DFT results

When Ba2GdNbO6 in Fm-3m is calculated with r2SCAN, the onset of opposite-spin states below the top of the valence band is 0.14 eV and the spin splitting between the conduction band edges is 0.17 eV. When CrMg2O8V3 in R-3 is calculated with r2SCAN+U, the onset of opposite-spin states below the top of the valence band is 1.21 eV and the spin splitting between the conduction band edges is 0.72 eV. When Cl6GaNaU in P-31c is calculated with r2SCAN+U, the onset of opposite-spin states below the top of the valence band is 0.39 eV and the spin splitting between the conduction band edges is 0.93 eV. We ran r2SCAN+U on FeO24P6Sb3 in R3 and found that its onset of opposite-spin states below the top of the valence band is 0.13 eV and its spin splitting between the conduction band edges is 0.21 eV. When Li2CeYSe4 in P2/m is calculated with r2SCAN, the onset of opposite-spin states below the top of the valence band is 1.38 eV and the spin splitting between the conduction band edges is 0.09 eV. We ran r2SCAN+U on CsO12P3U2 in P21/c and found that its onset of opposite-spin states below the top of the valence band is 2.08 eV and its spin splitting between the conduction band edges is 0.87 eV. We ran r2SCAN on Se8TlV5 in Cm and found that its onset of opposite-spin states below the top of the valence band is 0.49 eV and its spin splitting between the conduction band edges is 0.49 eV. When MnO6P2 in C2/c is calculated with r2SCAN+U, the onset of opposite-spin states below the top of the valence band is 0.06 eV and the spin splitting between the conduction band edges is 0.23 eV.